antipolar orthorhombic (Pbca) HfO2 with Ba on 3.12% of the cation sites and Ta on 6.25% of the cation sites, stress-free, one quasi-random Hf29Ta2BaO64 cell by r2SCAN+rVV10 → CN_eff(Ta) 6.7, mean bond distance of Ta to its bonded neighbours 2.049 Å, CN_eff(Hf) 6.8, mean bond distance of Hf to its bonded neighbours 2.135 Å, CN_eff(Ba) 7.0, mean bond distance of Ba to its bonded neighbours 2.489 Å
KTaO₃ with the perovskite structure, (111) film at 0% biaxial strain, space group Pm-3m by r2SCAN+rVV10 (remark: not checked against measurements) → CN_eff(Ta) 6, maximum Ta displacement from the ideal position 0.00 Å, maximum O displacement from the ideal position 0.00 Å